Computed values

Task: estimate the r2SCAN with HSE06 band edges result for nitrogen incorporated on the sulfur sublattice in monoclinic CuCdGaS₃ (space group Cm, #8) (site 2a at 0.15 0 0.87) (remark: further charges may be stable).
Answer: charge-state transition level (0/-) referenced to the VBM 0.17 eV and charge-state transition level (0/-) under the CBM 1.25 eV

Task: estimate the r²SCAN result for the (100) face of orthorhombic Bi₂InS₄ (space group Pbam, #55) (terminated by Bi over S, S and In).
Answer: mean of the two principal surface stresses (tension positive) 0.1 N/m

Q: What does HSE give for the (110) face of orthorhombic Cd₄OS₃ (space group Pmn2₁, #31) (terminated by CdO over Cd, from the bulk band edges)?
A: The ionization potential (IP) is 6.33 eV.

Task: estimate the HSE result for the (110) face of Cs₂AgSbCl₆ double perovskite (space group Fm-3m, #225) (terminated by half a plane of Cl over Cs₂AgSbCl₂, from the bulk band edges).
Answer: ionization potential (IP) 6.12 eV

Q: What does r2SCAN+rVV10 with HSE06 band edges give for aluminum incorporated on the magnesium sublattice in tetragonal ordered MgTe₀.₂₅Se₀.₅S₀.₂₅ (space group P-4m2, #115) (site 2g at 0 0.5 0.15) (remark: further charges may be stable)?
A: The number of singly occupied orbitals in the +1 charge state is 0.00 and the number of singly occupied orbitals in the 0 charge state is 1.

Task: estimate the r2SCAN+rVV10 with HSE06 band edges result for a sulfur monovacancy in orthorhombic BiPS₄ (space group Ibca, #73) (site 16f at 0.1 0.11 0.5) (remark: further charges may be stable).
Answer: zero-phonon transition energy for electron capture by the q = +1 defect 1.24 eV, reorganization energy for electron capture by the q = +1 defect 1.03 eV, mean energy of the phonons coupled to electron capture by a center of charge +1 31 meV, lower-bound Huang-Rhys factor for capture of an electron by the defect with charge +1 33.2 and classical barrier for electron capture by multiphonon emission at a center of charge +1 0.01 eV

Q: What does r2SCAN with HSE06 band edges give for orthorhombic ordered Mg₀.₇₅Hg₀.₂₅O (space group Cmmm, #65) (remark: only lower bounds)?
A: The Fermi-level limit for hole doping measured upward from the top of the valence band is 0.30 eV and the n-type doping limit (E_CBM − EF) is 0.95 eV.

Task: estimate the HSE result for carbon incorporated on the aluminum sublattice paired with lanthanum incorporated on the aluminum sublattice in alpha-Al₂O₃ (remark: C_Al–La_Al(+3) may not be converged; the host may rearrange around C_Al–La_Al(+3)).
Answer: charge-state transition level (3+/2+) referenced to the VBM 0.11 eV and charge-state transition level (3+/2+) under the CBM 8.00 eV

Q: What does r²SCAN give for a self-trapped hole in GaAl3O6 (space group R-3)?
A: The self-trapping energy is 0.88 eV, the energy level above the valence band maximum is 2.36 eV, the lattice distortion energy is 1.48 eV and the hopping activation energy Ea is 0.37 eV.

Task: estimate the HSE result for the (110) face of monoclinic Gd₁₁Y₅O₂₄ (space group C2, #5) (terminated by GdO₂ over Y₂O₂, GdO₂, GdO₃, 2 Gd and GdO₃, from the bulk band edges).
Answer: ionization potential (IP) 5.82 eV

Task: estimate the r2SCAN with HSE06 band edges result for lanthanum incorporated on the strontium sublattice in orthorhombic SrY₂S₄ (space group Pnma, #62).
Answer: charge-state transition level (+/0) referenced to the VBM 2.73 eV and charge-state transition level (+/0) under the CBM 0.03 eV

Q: What does r²SCAN give for the (0001) face of trigonal BiRuSbO₆ (space group P-31c, #163) (terminated by half a plane of Bi over 3 O)?
A: The surface energy σ is 0.56 J/m2.